| formula | symmetry | system | theory | remark | result |
|---|---|---|---|---|---|
| ZrSiC2 | R3m | neutral C-on-Zr antisite, under +3.6% of biaxial strain in the (0001) plane (on the ordered crystal's own axes), 28-atom cell, from the pure elements | r2SCAN | doubtful: it includes the strain energy of another functional's geometry | formation energy 4.67 eV |
| 2H-tungsten(IV) telluride | - | P substitutional on Te (P$_{\mathrm{Te}}$), doped with 25% phosphorus | LDA | - | calculated gap between filled and empty levels 0.000 eV |